Compound  System  Functional  Remark  Result
(101) surface of low cristobalite (SiO2) carrying 2.4 Me3SiO and 2.4 OH groups per nm²  band of the umbrella of CH3 bonded to Si (2 modes per cell) at the reacting site before the step O-H* + SiMe3(NMe2) → O-SiMe3* + HNMe2, computational cell 1.6 nm² in area  GGA-PBEsol  not checked against measurements; one of several forms of this termination; rough, from few k-points  sum of the two in-plane components of the infrared intensity per cell 110 km/mol
otherwise H-passivated (110) surface of Si  band of the Ge-Si stretch of SiH3 bonded to Ge (one mode per cell) at the reacting site after the step SiH4(g) → SiH3* + H* (at two bonded surface atoms (bare Ge and bare Ge)), computational cell 1.3 nm² in area  GGA-PBEsol  not checked against measurements; the product may have lower forms  IR band intensity per simulation cell (electric field along the surface normal) 0.0 km/mol